Q: What does HSE06+D3(BJ) give for an O dangling bond (backed by one Hf) near the interface of amorphous HfO2 on monolayer MoS2 (1.4 Å into the amorphous HfO2 from interface 1, total charge 0, reaction: O-H + H′2 → O-H′ + HH′) (remark: one path at one site in one model; more than one step, with one saddle converged; not checked against measurements)?
A: The transition-state energy relative to the isolated neutral passivated site and gas-phase H2 is 1.38 eV.